crystal & symmetry & case & method & remark & result \\
\hline
diamond cubic elemental silicon & No. 227 & V_Si–In_Si pair, charge 0, spin 1/2, about C2h symmetry, nucleus: Si with 3 Si at 2.35 to 2.38 Å and 1 In at 2.86 Å, with the most spin, mean of 2 alike & PBEsol on HSE06 geometries & sensitive to the k-mesh & integrated spin magnetization in the atom's Voronoi volume 0.142 electrons \\
beta-trisilicon tetranitride & No. 176 & point defect Hᵢ, charge 0, spin 1/2, about C3h symmetry, nucleus: Si with 4 N at 1.73 to 1.74 Å, 3.06 Å from the atom with the most spin, mean of 6 alike & PBEsol on HSE06 geometries & this charge is never the stable one & integrated spin magnetization in the atom's Voronoi volume 0.001 electrons \\
alpha-quartz silicon(IV) oxide & - & point defect V_Si, charge -3, spin 1/2, about C1 symmetry, nucleus: Si with 4 O at 1.61 to 1.64 Å, 1.61 Å from the atom with the most spin & DD-PBE0 on HSE06 geometries & HSE06, which gave the structure, may spread the hole too far & integrated spin magnetization in the atom's Voronoi volume 0.001 electrons \\
3C-carborundum & - & point defect V_C, 3C polytype, charge +1, spin 1/2, about Cs symmetry, nucleus: Si with 4 C at 1.88 to 1.89 Å, 3.03 Å from the atom with the most spin, mean of 4 alike & r2SCAN on HSE06 geometries & - & integrated spin magnetization in the atom's Voronoi volume 0.009 electrons \\
β-Ga2O3 & C2/m & F on O's site next to N on O's site, charge +1, spin 1/2, on the O site with 3 Ga at a mean 1.91 Å and the O site with 3 Ga at a mean 1.87 Å, about C1 symmetry, nucleus: F with 2 Ga at 1.92 to 2.17 Å, part of the defect, 2.89 Å from the atom with the most spin & HSE06 & - & integrated spin magnetization in the atom's Voronoi volume 0.002 electrons; spin-up minus spin-down p occupation in the atom's PAW sphere 0.001 electrons \\
monoclinic ZrO2 & P21/c & Fe on Zr's site, charge -1, spin 5/2, about C1 symmetry, nucleus: Zr with 7 O at 2.03 to 2.31 Å, 3.83 Å from the atom with the most spin & DD-PBE0 on HSE06 geometries & - & integrated spin magnetization in the atom's Voronoi volume 0.011 electrons \\
monoclinic HfO2 & P21/c & interstitial Fe, charge -1, spin 1/2, about C1 symmetry, nucleus: Hf with 7 O at 2.08 to 2.28 Å and 1 Fe at 2.74 Å, 2.74 Å from the atom with the most spin & PBEsol on HSE06 geometries & - & integrated spin magnetization in the atom's Voronoi volume -0.043 electrons \\
zinc-blende Si₀.₅Ge₀.₅ & - & point defect Cu_Si, an ordered alloy, charge 0, spin 1/2, about Cs symmetry, nucleus: Cu with 4 Ge at 2.33 to 2.39 Å, part of the defect, 2.39 Å from the atom with the most spin & PBEsol on HSE06 geometries & not the lowest state that a search found; not HSE06's ground state; probably depends on the cell's size; a mean over unlike nuclei or directions; sensitive to the k-mesh & integrated spin magnetization in the atom's Voronoi volume 0.131 electrons \\
c-diindium trioxide & - & point defect Fe_In, charge +1, spin 2, on the In site with 6 O at a mean 2.19 Å, about C2 symmetry, nucleus: Fe with 6 O at 1.87 to 2.15 Å, part of the defect and with the most spin & DD-PBE0 on HSE06 geometries & - & integrated spin magnetization in the atom's Voronoi volume 3.734 electrons \\
disilicon dinitride oxide & No. 36 & point defect Cu_Si, charge +1, spin 2, about C1 symmetry, nucleus: Cu with 1 O at 1.78 Å and 3 N at 1.85 to 1.97 Å, part of the defect and with the most spin & PBEsol on HSE06 geometries & - & integrated spin magnetization in the atom's Voronoi volume 0.888 electrons \\
hafnon (hafnium(IV) silicate) & - & Hᵢ–V_Hf pair, charge 0, spin 1/2, about C1 symmetry, nucleus: Hf with 8 O at 2.11 to 2.26 Å, 4.59 Å from the atom with the most spin & r2SCAN on HSE06 geometries & this charge is never the stable one & integrated spin magnetization in the atom's Voronoi volume -0.001 electrons \\
zinc-blende gallium monophosphide & No. 216 & point defect V_P, charge -2, spin 1/2, about C2 symmetry, nucleus: P with 4 Ga at 2.36 to 2.39 Å, 6.39 Å from the atom with the most spin, mean of 2 alike & DD-PBE0 on HSE06 geometries & this charge is never the stable one & integrated spin magnetization in the atom's Voronoi volume 0.014 electrons \\
diamond-cubic germanium & No. 227 & point defect N_Ge, at the measured lattice, charge 0, spin 1/2, about C3v symmetry, nucleus: Ge with 4 Ge at 2.45 to 2.46 Å, 8.26 Å from the atom with the most spin, mean of 6 alike & DD-PBE0 on HSE06 geometries & probably depends on the cell's size; sensitive to the k-mesh & integrated spin magnetization in the atom's Voronoi volume 0.007 electrons \\
wurtzite zinc monoxide & - & point defect Cr_Zn, charge +2, spin 1, about C3v symmetry, nucleus: Cr with 4 O at 1.78 to 1.79 Å, part of the defect and with the most spin & DD-PBE0 on HSE06 geometries & - & integrated spin magnetization in the atom's Voronoi volume 1.878 electrons \\